Simulation summary

At the Eliashberg theory (on r2SCAN's linear response, with PBEsol's spin-orbit correction) level, Au$_4$Cs$_3$ (Immm) shows a Sommerfeld coefficient γ in r2SCAN, with any correction for spin-orbit coupling of 3.30 mJ/(mol K²), a superconducting temperature by anisotropic Eliashberg theory in r2SCAN, with any correction for spin-orbit coupling of 0.0 K, an electron-phonon coupling λ of 0.24, a superconducting temperature by isotropic Eliashberg theory in r2SCAN, with any correction for spin-orbit coupling of 0.0 K, a product of λ and the phonons' mean square energy in r2SCAN, with any correction for spin-orbit coupling of 11 meV² and a logarithmic mean energy of the phonons that couple of 5.86 meV.
According to Ziman's formula (on r2SCAN's electron-phonon coupling, with PBEsol's spin-orbit correction), TaTe$_3$ (Cmcm) has a rise of the phonon-limited resistivity with temperature at 300 K in r2SCAN, with any correction for spin-orbit coupling of 0.347 % per K.
At the derived from AMSET without the carriers' screening of phonons (r2SCAN's bands fitted to HSE06's, with spin-orbit coupling), and from the phonons' Boltzmann equation (r2SCAN+rVV10) level, Ca3Si2P4 (P21/c) shows a peak figure of merit with holes at 600 K for the lattice scaled from 300 K of 0.072.
At the r²SCAN level, NbTi$_2$La$_2$CsO$_{10}$ (P4mm) shows an energy of formation of -3.34 eV/atom.
At the optB86b-vdW level, 1T-HfSe$_2$ shows a net moment of 0.00 μB/atom.
According to derived from displacements and Berry phases for the dielectric response (r2SCAN), CaYO2(O2) (Cm) has a lowest polar vibration of 129 cm⁻¹.
According to r²SCAN, Sn$_2$La$_2$O$_7$ (P$\bar{1}$) has a shear modulus of 34 GPa and a Young's modulus of 88 GPa.
According to HSE06, In$_4$Sc$_2$O$_9$ (P$\bar{3}$c1) has a calculated least direct gap of 4.19 eV, a density of 6.21 g/cm³ and an energy above competing phases of 43 meV/atom.
At the r²SCAN level, ZnNi$_3$Si$_2$ (P1) shows a width of the hyperbolic range of photon energy of 0.00 eV, a chroma C* of 3, a lightness L* of 78, a redness a* of 0.00, a yellowness b* of 3 and a least plasma energy over polarisations of 3.20 eV.
According to r²SCAN, the (301) surface of Zr4In5 (I4/mmm) has a surface energy of 1.18 J/m2.
At the r²SCAN level, Ga$_3$Co$_{13}$ (Amm2) shows a bulk modulus of 185 GPa.
According to r²SCAN, the (10$\bar{1}$2) surface of Nb$_2$HfC$_3$ (P$\bar{3}$m1) has a work function of 3.50 eV.